At the r²SCAN level, Y8FeGa2 [C2/m] shows a density of states within about 0.4 eV of the Fermi energy of 0.851 states/eV per atom. According to SCAN, a neutral W<sub>Pt</sub> center (next to 9 Pt and 3 W) in WPt<sub>5</sub> [R32, No. 155] (24 atoms/cell) has a density of states within about 0.4 eV of the Fermi energy of 0.863 states/eV per atom. According to HSE, InAl<sub>5</sub>N<sub>3</sub>P<sub>3</sub> [P3m1, No. 156] has a density of states within about 0.4 eV of the Fermi energy of 0.050 states/eV per atom. According to GGA-PBEsol, Sr<sub>2</sub>IrZn<sub>7</sub> [P-4m2, No. 115] has a density of states within about 0.4 eV of the Fermi energy of 0.459 states/eV per atom. According to GGA-PBEsol, a Pb<sub>In</sub> center (site 3 of 4) in AgIn<sub>4</sub>Bi [Pm, No. 6] (25% Pb substitution) has a density of states within about 0.4 eV of the Fermi energy of 0.440 states/eV per atom. According to r²SCAN, a neutral Y<sub>Ni</sub> center in YNi<sub>2</sub>Zn<sub>3</sub> [P6/mmm, No. 191] (36 atoms/cell) has a density of states within about 0.4 eV of the Fermi energy of 0.532 states/eV per atom. According to LDA, a Pd<sub>Fe</sub> center (next to 8 Fe) in Fe<sub>3</sub>Si (triiron silicide) [Fm-3m, No. 225] (4.17% Pd substitution) has a density of states within about 0.4 eV of the Fermi energy of 1.040 states/eV per atom, a spin polarization P close to the Fermi level of 21.88 %, a net μ<sub>spin</sub> per cell of 32.55 μ_B and a largest local spin magnetic moment μ<sub>spin</sub> of 2.357 μ_B. At the GGA-PBEsol level, a Sn<sub>In</sub> center in Pd<sub>2</sub>InS<sub>3</sub> [P-3m1, No. 164] (1-in-6 replacement) shows a density of states within about 0.4 eV of the Fermi energy of 0.432 states/eV per atom. According to HSE, a neutral Ni vacancy in Mg2NiAg [Fm-3m] (32-atom cell) has a density of states within about 0.4 eV of the Fermi energy of 0.317 states/eV per atom. According to r²SCAN, BaSrCu3O5 [Amm2] has a density of states within about 0.4 eV of the Fermi energy of 0.263 states/eV per atom and an E<sub>mix</sub> (ref. Sr<sub>2</sub>Cu<sub>3</sub>O<sub>5</sub> and Ba<sub>2</sub>Cu<sub>3</sub>O<sub>5</sub>, both Cmmm) of 13.93 meV atom⁻¹. At the HSEsol level, fluorite-type nickel disilicide shows a density of states within about 0.4 eV of the Fermi energy of 0.245 states/eV per atom. According to GGA-PBEsol, Ge substituting for Si in Ni6BSi2 [P31m] (1 in 6) has a density of states within about 0.4 eV of the Fermi energy of 0.494 states/eV per atom. According to GGA-PBEsol, a neutral Zr<sub>Hf</sub> center in Hf<sub>2</sub>Zr<sub>5</sub>NbN<sub>8</sub> [P2/m, No. 10] (32 atoms/cell) has a density of states within about 0.4 eV of the Fermi energy of 0.325 states/eV per atom. At the LDA level, Mg2AuSn [P4/mmm] shows a density of states within about 0.4 eV of the Fermi energy of 0.336 states/eV per atom. At the GGA-PBEsol level, a Co<sub>Ir</sub> center in ZrTaIr<sub>2</sub> [P4/mmm, No. 123] (1-in-16 replacement) shows a density of states within about 0.4 eV of the Fermi energy of 0.751 states/eV per atom. At the HSE level, a Cd<sub>Ge</sub> center in A15 Cr<sub>3</sub>Ge (1-in-8 replacement) shows a density of states within about 0.4 eV of the Fermi energy of 0.543 states/eV per atom. According to GGA-PBEsol, Zr2InS4 [P2/m] has a density of states within about 0.4 eV of the Fermi energy of 0.321 states/eV per atom. According to LDA, a neutral Ti-on-W antisite in TiNbWAl [F-43m] (32-atom cell) has a density of states within about 0.4 eV of the Fermi energy of 0.760 states/eV per atom. At the HSE level, a Nb<sub>Mo</sub> center in W<sub>2</sub>MoAl [Ama2, No. 40] (1-in-8 replacement) shows a density of states within about 0.4 eV of the Fermi energy of 0.306 states/eV per atom. At the GGA-PBEsol level, Fe substituting for Co (site 1 of 5) in Ru3Ir2Co5 [P3m1] (6.67% Fe) shows a density of states within about 0.4 eV of the Fermi energy of 1.086 states/eV per atom, a spin polarization P close to the Fermi level of -12.89 % and a largest local spin magnetic moment μ<sub>spin</sub> of 2.622 μ_B. At the GGA-PBEsol level, a neutral O<sub>i</sub> center in ScPd [Pm-3m, No. 221] (32 atoms/cell) shows a density of states within about 0.4 eV of the Fermi energy of 0.687 states/eV per atom. At the r²SCAN level, a Mg<sub>Pt</sub> center in 1T-platinum(IV) selenide (1-in-9 replacement) shows a density of states within about 0.4 eV of the Fermi energy of 0.257 states/eV per atom. At the optPBE-vdW level, Ti<sub>3</sub>TaCoAl<sub>5</sub> [P4mm, No. 99] shows a density of states within about 0.4 eV of the Fermi energy of 0.707 states/eV per atom. At the HSE level, Pt substituting for Pd in V5Pd [C2/m] (1 in 4) shows a density of states within about 0.4 eV of the Fermi energy of 0.645 states/eV per atom. According to r²SCAN, a Rh<sub>Cu</sub> center in Cu<sub>2</sub>Al<sub>3</sub> [P-3m1, No. 164] (1-in-18 replacement) has a density of states within about 0.4 eV of the Fermi energy of 0.223 states/eV per atom. At the GGA-PBEsol level, a Sn<sub>In</sub> center in Sr<sub>2</sub>Pt<sub>4</sub>Zn<sub>3</sub>In [P-4m2, No. 115] (1-in-4 replacement) shows a density of states within about 0.4 eV of the Fermi energy of 0.356 states/eV per atom. According to r²SCAN, BaLaPd<sub>2</sub>Sb<sub>2</sub> [P-3m1, No. 164] (remark: doubtful) has a density of states within about 0.4 eV of the Fermi energy of 0.390 states/eV per atom. At the GGA-PBEsol level, a neutral V<sub>In</sub> center (next to 4 Au, 3 In and 3 Sn) in Au<sub>4</sub>In<sub>4</sub>Sn<sub>3</sub>Sb [P1, No. 1] (36 atoms/cell) shows a density of states within about 0.4 eV of the Fermi energy of 0.389 states/eV per atom. At the HSE level, a Ga<sub>Al</sub> center in MnIr<sub>3</sub>Al<sub>2</sub> [P-3m1, No. 164] (1-in-12 replacement) shows a density of states within about 0.4 eV of the Fermi energy of 0.203 states/eV per atom, a spin polarization P close to the Fermi level of 37.78 %, a net μ<sub>spin</sub> per cell of 26.95 μ_B and a largest local spin magnetic moment μ<sub>spin</sub> of 4.138 μ_B. At the GGA-PBEsol level, a neutral V<sub>Te</sub> center (site 1 of 2) in Sc<sub>6</sub>Si<sub>2</sub>Te<sub>3</sub>Se [P-1, No. 2] (36 atoms/cell) shows a density of states within about 0.4 eV of the Fermi energy of 0.424 states/eV per atom. At the GGA-PBEsol level, a neutral V<sub>O</sub> center in quadruple perovskite Fe<sub>4</sub>Cu<sub>3</sub>CdO<sub>12</sub> (40 atoms/cell) shows a density of states within about 0.4 eV of the Fermi energy of 0.560 states/eV per atom, a spin polarization P close to the Fermi level of -26.51 %, a net μ<sub>spin</sub> per cell of 15.95 μ_B and a largest local spin magnetic moment μ<sub>spin</sub> of 2.169 μ_B. According to HISS, Ti<sub>4</sub>Co<sub>7</sub>Ge<sub>6</sub> [Im-3m, No. 229] has a density of states within about 0.4 eV of the Fermi energy of 0.673 states/eV per atom.